With r²SCAN, we obtain for Tl2SrO2F4 (Ccce) a cell volume per atom of 14.8 Å3/atom. Calculations on Mg(PO2F2)2·2H2O (P-1) with r2SCAN+rVV10 yield a ΔE$_{f}$ of -2.23 eV per atom. With r2SCAN+U, we obtain for the manganese iron oxide MnFeO$_{3}$ (P$\bar{1}$) a ΔE$_{f}$ of -1.84 eV per atom. With r2SCAN+U, we obtain for Mn$_{3}$O$_{4}$F (Cmcm) a computed min. direct gap of 1.01 eV. With r²SCAN, we obtain for monoclinic RbTaO3 (C2/m) a ΔE$_{f}$ of -2.85 eV per atom. With PBEsol+DMFT at 600 K with a fixed double counting, paramagnetic, we obtain for V$_{2}$SbTe (Pmm2) (double counting: fixed, kelvin: 600) a PM-state E$_{gap}$ (DMFT) of 0.0 eV, a largest long-lived local moment along one axis in paramagnetic DMFT of 2.1 Bohr magnetons and a largest DMFT instantaneous local moment m$_{inst}$ along the spin quantisation axis of 2.68 Bohr magnetons. With r²SCAN, we obtain for the lanthanum cobalt germanide LaCoGe (P4/nmm) a bulk modulus B of 60 GPa. Calculations on the potassium magnesium hydride K$_{2}$MgH$_{4}$ (I4/mmm) with r²SCAN yield a magnetization M of 0.00 μB/atom. With r²SCAN, we obtain for LaScIr4 (F-43m) a modulus of elasticity in shear of 61 GPa and a tensile modulus of 167 GPa. With r2SCAN+rVV10, we obtain for the sodium tungsten iron arsenide Na$_{4}$WFe$_{2}$As$_{4}$ (I$\bar{4}$2m) a magnetization M of 0.00 μB/atom. With r²SCAN, we obtain for EuIrGa$_{3}$ intermetallic (I4mm) a bulk modulus B of 84 GPa. Calculations on vanadium oxytrifluoride (I$\bar{4}$) with r²SCAN yield a magnetization M of 0.00 μB/atom. Calculations on the chromium nickel boride CrNi$_{3}$B$_{5}$ (Cmcm) (spin-paired calculation) with r²SCAN yield a ρ$_{calc}$ of 6.73 g cm⁻³, a cohesive energy of 5.63 eV per atom and a N(E$_{F}$) of 0.37 per eV per atom. Calculations on NaMgFe2O4 (R-3m) with r²SCAN yield a ρ$_{calc}$ of 4.60 g cm⁻³, a decomposition energy (negative if stable) of 60 meV/atom, a cohesive energy of 4.88 eV per atom and a N(E$_{F}$) of 0.18 per eV per atom. Calculations on the sodium manganese aluminum oxide NaMn$_{2}$AlO$_{6}$ (C2/m) with r2SCAN+rVV10 yield a modulus of elasticity in shear of 55 GPa and a tensile modulus of 138 GPa. With r²SCAN, we obtain for the cesium cadmium germanide Cs$_{2}$CdGe (P$\bar{6}$m2) a cell volume per atom of 53.1 Å3/atom.